r²SCAN ΔSCF on r²SCAN+rVV10 geometries predicts that an O atom (in C2HO3Ru; bonded to C; one of 2 alike) of the adsorbed product of the step O-Ru(C5H5)(CO)2* + H2O → O-Ru(OH)(CO)2* + CpH (earlier: RuCpEt(CO)2 binds at O-H and loses Et as C2H6) on α-cristobalite SiO2(101) with 4.9 single silanols per nm² (coverage 0.61 per nm²) (remark: not checked against measurements; the product may have lower forms) has a core-level O 1s binding-energy shift (relative to O bonded to C in gaseous RuCpEt(CO)2) of 1.27 eV, an initial-state part of the O 1s shift (relative to O bonded to C in gaseous RuCpEt(CO)2) of 1.61 eV and a final-state (screening) part of the O 1s shift (relative to O bonded to C in gaseous RuCpEt(CO)2) of -0.34 eV.
r²SCAN ΔSCF gives an O atom (neighbours Ga at 1.86 Å (which has 4 O), Zn at 1.88 Å (4 O), Zn at 1.98 Å (4 O)) in InGaZnO4 in a low-density amorphous state at 5.53 g/cm³ (quenched sample no. 5, free of defects) (remark: not checked against measurements; a learned potential made the glass) an O 1s core-level binding energy shift relative to the O average in the defect-free film of -0.15 eV.
HSE06 ΔSCF predicts that an O atom (bonded to 4 Hf at 2.07 to 2.30 Å; 2.1 Å from the defect's centre; 5.2 Å into the monoclinic HfO2 from the interface) at interstitial H (charge -1; 4.5 Å into the monoclinic HfO2 from the interface) in a stack of amorphous SiO2 with a monoclinic HfO2(001) overlayer (remark: atoms' shifts narrowly missed their lab check; one small model of the interface) has an O 1s core-level shift (CLS) referenced to the mean binding energy within the m-HfO2 in the absence of the defect of -0.30 eV.